Computed values

Ru(0001), with a quarter layer of O in hcp hollows (2×2), surface Ru atom (bonded to 9 Ru, and to N of the adsorbate; 0.9 Å below the adsorbate-free surface's top heavy atom) beside intact adsorbed NO, coverage 0.99 per nm² | r2SCAN ΔSCF on r2SCAN+rVV10 geometries | Ru 3d5/2 core-electron binding energy (CEBE) from EF on a scale anchored to one measured line: 280.39 eV | Ru 3d5/2 BE shift from the substrate signal: 0.39 eV | initial-state term of ΔEB(Ru 3d5/2) relative to the substrate line: 0.13 eV | final-state contribution to the Ru 3d5/2 core-level shift relative to the substrate peak: 0.26 eV